First-principles data

Cs3Au3Bi2 (R-3m); r2SCAN+rVV10; calculated least direct gap 1.49 eV; calculated band gap with spin-orbit coupling 1.06 eV
Al₄Si (I4/m, tetragonal); r²SCAN; permittivity at 633 nm (ε1) -56; permittivity at 633 nm (ε2) 36
YCuSnSeS₂ (Cmcm, orthorhombic); r²SCAN; electrons per atom (filled shells, Y 4d) 1.9; electrons per atom (filled shells, Cu 3d) 9.7; band centre from the valence band top (filled shells, Cu 3d) -2.15 eV; electrons per atom (filled shells, Sn 5s) 1.9; band centre from the valence band top (filled shells, Sn 5s) -5.80 eV; electrons per atom (filled shells, Sn 5p) 1.5
Mn₃Ga₂O₈ (C2/m, monoclinic); r2SCAN+U; bulk modulus 122 GPa
TlSiF₅ (Imm2, orthorhombic); r²SCAN; formation energy -3.02 eV per atom
NiPtP (Pmn21); r²SCAN; formation energy -0.45 eV per atom
MgTi₂ (Cmcm, orthorhombic); r²SCAN; log moment slope with log volume 2.07; hydrostatic bulk modulus 76.8 GPa
NaAcW₂O₈ (I4̄, tetragonal); r²SCAN; formation energy -2.76 eV per atom
BaIn4Sn2 (Cmmm); r²SCAN; elastic constant (C44) -1.6 GPa; elastic constant (C55) 5.0 GPa; elastic constant (C66) 5.4 GPa
Sc₆RuBi₂ (P6̄2m, hexagonal); r²SCAN; site moments (Ru) 0.07 μB
Zr₅Zn₃ (I4/mcm, tetragonal); r²SCAN; formation energy -0.21 eV per atom
NiRuIn₂ (P4/mmm, tetragonal); r²SCAN; states at the Fermi level per eV per atom of its element (Ni 3d) 0.55; states at the Fermi level per eV per atom of its element (Ru 4d) 0.72; states at the Fermi level per eV per atom of its element (In 5s) 0.015; states at the Fermi level per eV per atom of its element (In 5p) 0.18
Sc3PtC (Imma); r²SCAN; colour CIELAB (L*) 72; colour CIELAB (a*) -5; colour CIELAB (b*) 1; colour CIELAB (C*) 5
Ba₂Pd₆BiAs (R3̄m, rhombohedral); r²SCAN; calculated band gap with spin-orbit coupling 0.00 eV
YMgB₁₄ (Imma, orthorhombic); r²SCAN; absorption of a small sphere in water (400 to 700 nm) 5.4 μm²/μm³; absorption of a small sphere in water (700 to 1350 nm) 9.0 μm²/μm³
Ta3TeI7 (P63mc); r2SCAN+rVV10; electrons per atom (filled shells, Ta 5d) 4.0; band centre from the valence band top (filled shells, Ta 5d) -2.18 eV; electrons per atom (filled shells, Te 5s) 1.8; band centre from the valence band top (filled shells, Te 5s) -10.97 eV; electrons per atom (filled shells, Te 5p) 4.1; band centre from the valence band top (filled shells, Te 5p) -2.62 eV